Simulation summary

Si0.5Ge0.5(100), with OH on each dimer's Si and H on its Ge, on alternate sides of the row versus amorphous HfO2 with 6.7 OH per nm², initial uptake of tetrakis(dimethylamido)hafnium with no inhibitor, at 10 Pa precursor by transition-state theory on HSE06-D3(BJ)//r2SCAN+rVV10 (no better than guessing on published processes) (remark: r2SCAN+rVV10 missed its lab check on sticking probabilities; first steps on ideal surfaces, not a film's selectivity; one patch of a glass that a learned potential made; this approach missed its lab check on selectivity; uptake on hydroxylated SiGe may be too high) -> log10 uptake-rate ratio, hydroxylated SiGe vs. HfO2, at 150 °C 0.0, log10 uptake-rate ratio, hydroxylated SiGe vs. HfO2, at 250 °C 0.0, log10 uptake-rate ratio, hydroxylated SiGe vs. HfO2, at 350 °C 0.0